Computed values

Formula; System; Method; Remark; Result
SiO₂ (amorphous, low density); reaction Si-O + HCl → Si-Cl + H-O of one molecule with one Si-O bond, for one representative 1.62 Å Si–O bond, attacked Si coordinated by 4 O, leaving O by 2 Si, Si–O–Si angle 129°; r2SCAN on r2SCAN+rVV10 geometries; "barely checked against measurements; the glass is a bond-switching model; probably about 0.2 eV too low, to judge by coupled cluster on molecules"; "TS energy (relative to the isolated molecule and bare glass) 1.80 eV; activation energy relative to the molecule's lowest-energy state next to the bond 1.88 eV"
amorphous-phase Hf₂Si₂O₅N₂; reaction Si-O + HCl → Si-Cl + H-O of one molecule with one Si-O bond, lowest value found among bonds of this type; r2SCAN+rVV10; "barely checked against measurements; a learned potential made the glass; probably about 0.2 eV too low, to judge by coupled cluster on molecules; the search is unsure in glasses with a metal; the molecule may have easier ways to react; the attacked bond doesn't fully break; a higher saddle may lie on the way"; TS energy (relative to the isolated molecule and bare glass) 0.52 eV
amorphous silicon nitride with excess silicon and 13 at.% incorporated H (SiN:H, simulated as Si₅₂N₅₆H₁₆); reaction Si-Si + H2 → Si-H + H-Si of one molecule with one Si-Si bond, one bond of length 2.37 Å picked for a low product, attacked Si linked to 3 N and 1 Si, leaving Si linked to 3 N and 1 Si making 98°, 98° and 117° with the bond; r2SCAN+rVV10; "barely checked against measurements; the glass is a bond-switching model; probably about 0.2 eV too low, to judge by coupled cluster on molecules; the highest of 2 saddles"; "TS energy (relative to the isolated molecule and bare glass) 3.09 eV; activation energy relative to the molecule's lowest-energy state next to the bond 3.16 eV"
NH₂/NH-terminated a-Si₃N₄ (4.3 NH₂ nm⁻², 4.3 NH nm⁻²); etch step (*N)3Si(NH2) + HF(g) + HF(g) → (*N)3SiF + HF(g) + NH3(g) (HF replacing NH2, with a second HF as the proton's relay), initial d(Si-N) = 1.72, 1.75, 1.77, 1.77 Å at the reacting Si, 1.72 Å bond broken, cell area 1.16 nm²; r2SCAN+rVV10; "this method missed its lab check on barriers; a higher saddle may lie on the way; its edge-sharing tetrahedra may be unusually reactive; one patch of a glass that a learned potential made; one site of one small amorphous model; the saddle covers only a later part of the step; the surface is metastable, as it has a lower form"; relative TS energy (separated reactants = 0) -0.81 eV
amorphous-phase As₂Se₃; reaction As-Se + H2 → As-H + H-Se of one molecule with one As-Se bond, lowest value found among bonds of this type; rev-vdW-DF2 on r2SCAN+rVV10 geometries; "barely checked against measurements; a learned potential made the glass; probably about 0.2 eV too low, to judge by coupled cluster on molecules"; TS energy (relative to the isolated molecule and bare glass) 1.01 eV